First-principles data

Q: What does rev-vdW-DF2 give for HfI3 (hafnium triiodide) (space group #193) (remark: has imaginary modes)?
A: The energy of a Cmcm structure above this one is 0.001 eV/atom.